Calculated properties

Task: estimate the DFT (r2SCAN) result for Ca4InSn3 (Pmm2).
Answer: energy of formation -0.72 eV per atom

Q: What does DFT (r2SCAN) give for monoclinic Ba₃Zn₂Ga₄ (No. 12)?
A: The volume is 27.5 Å³ per atom.